Calculated properties

| Formula | Symmetry | System | Functional | Proportion of states on the magnetic ions at the poorer edge of the DMFT band gap, defined as 0 if the gap is absent or set by a broad band [%] |
|---|---|---|---|---|
| orthorhombic TiMnBe | Imma, #74 | double counting: fixed, kelvin: 600 | PBEsol+DMFT at 600 K with a fixed double counting | 0.0 |